DFT results

Task: estimate the DFT (r2SCAN) result for a Pb_Ca center in tetragonal CaCuBN [P4/nmm, tetragonal] (1/8 substitution).
Answer: substitution energy 4.57 eV

Task: estimate the DFT-PBEsol result for orthorhombic HfZr₅Al₂N₂ [Amm2, orthorhombic].
Answer: volume 17.0 Å³ per atom

Task: estimate the PET-OMat-S (machine-learned potential) result for a neutral Y-on-Cu antisite (9-fold site) in YCu2Zn [Pnma] (32-atom cell, from the pure elements).
Answer: formation energy 1.67 eV

Q: What does optB88-vdW give for monoclinic Zr₂IrZn(010) [P2₁/m, monoclinic] (4.3-Å-thick slab)?
A: The density of states within about 0.2 eV of the Fermi level is 0.913 states/eV per atom.

Task: estimate the DFT (LDA) result for rhombohedral HfInSe₂ [R3m, rhombohedral].
Answer: volume 23.7 Å³ per atom

Q: What does DFT (r2SCAN) give for a neutral Al_Cu center in cubic AgCuAl₆ [Fm3̄m, cubic] (cell size N_atoms = 32)?
A: The mean outward shift of the defect site's first shell of neighbours is 0.044 Å and the largest shift of a host atom is 0.044 Å.

Q: What does r2SCAN+rVV10 give for a 2D form of orthorhombic NaSnBr₃ [Cmc2₁, orthorhombic] (2-layer slab)?
A: The mean distance to the nearest neighbour is 2.852 Å, the height between the outermost atoms is 17.40 Å and the mean spacing of the layers is 10.21 Å.

Q: What does DFT-PBEsol give for tetragonal CrNiN₂ [I4̄2d, tetragonal] (remark: doubtful)?
A: The lattice constant a is 4.280 Å and the lattice constant c is 8.578 Å.

Q: What does rSCAN give for a neutral V_O center (site 2 of 4) in monoclinic AsNbO₄ [Pc, monoclinic] (24-atom supercell, referenced to the pure elements) (remark: doubtful: it includes the strain energy of another functional's geometry)?
A: The formation energy is 4.60 eV.

Task: estimate the DFT-PBEsol result for triclinic Pt₇Ni₄ [P1̄, triclinic].
Answer: calculated band gap 0.00 eV

Task: estimate the r2SCAN-L result for Zr2PdH2 [I4/mmm] (remark: doubtful: it includes the strain energy of another functional's geometry).
Answer: formation energy -0.57 eV per atom

Q: What does DFT (r2SCAN) give for tetragonal RbSrCl₂Br(101) [P4/mbm, tetragonal] (7.0-Å-thick slab) (remark: doubtful: the cells may differ in a second way, such as a distortion that only some of them made, so their differences needn't come from the stated change)?
A: The surface energy is 0.22 J/m².

Q: What does PET-OMat-S (machine-learned potential) give for cubic Cs₂LiFeCl₆ [Fm3̄m, cubic] (remark: not the ground state; without LO-TO splitting)?
A: The highest zone-center phonon is 280 cm⁻¹.

Q: What does r2SCANh give for monoclinic Th₄PNAs₂O₂ [Pm, monoclinic]?
A: The calculated band gap is 1.34 eV.

Q: What does hybrid DFT (HSE06) give for a neutral Pd-on-Sc antisite in Sc3Pd2In4 [P-6] (27-atom cell)?
A: The density of states within about 0.4 eV of the Fermi level is 0.351 states/eV per atom.

Task: estimate the DFT-PBEsol result for rhombohedral Sc₈Si₄Te₃Se [R3̄m, rhombohedral].
Answer: bulk modulus 76 GPa

Task: estimate the DFT (LDA) result for tetragonal TiTa₂Mo₃(110) [P4/mmm, tetragonal] (9.0-Å-thick slab) (remark: doubtful: it includes the strain energy of another functional's geometry).
Answer: surface energy 2.96 J/m²

Task: estimate the PET-OMat-S (machine-learned potential) result for a C_N center in cubic Mn₃SnN [Pm3̄m, cubic] (1/7 substitution).
Answer: substitution energy 0.74 eV

Q: What does BEEF-vdW give for tetragonal Cu₂PSe₄ [I4̄2m, tetragonal]?
A: The density of states within about 0.4 eV of the Fermi level is 0.659 states/eV per atom.

Q: What does hybrid DFT (HSE06) give for the (110) surface of Au2AgZn [P4/mmm] (4.2 Å film) (remark: doubtful: it includes the strain energy of another functional's geometry)?
A: The surface energy is 0.84 J/m².

Q: What does r2SCAN+D3(BJ) give for trigonal Hf₃Se₂Te₄ [P3m1, trigonal]?
A: The lattice constant a is 3.892 Å and the lattice constant c is 19.77 Å.

Q: What does hybrid DFT (HSE06) give for monoclinic RbHgBr₃(001) [C2/m, monoclinic] (10.2-Å-thick slab)?
A: The calculated band gap is 3.72 eV.

Q: What does vdW-DF-cx give for a Nb_Ta center (site 1 of 3) in a sheet of Ta₅S₈ (1/10 substitution) (remark: doubtful: it includes the strain energy of another functional's geometry)?
A: The substitution energy is -0.43 eV.

Task: estimate the DSH result for a neutral V_P center (site 2 of 5) in orthorhombic Al₈P₇As [Amm2, orthorhombic] (cell size N_atoms = 32).
Answer: calculated gap between filled and empty levels 0.000 eV and largest spin moment on one atom 0.060 μB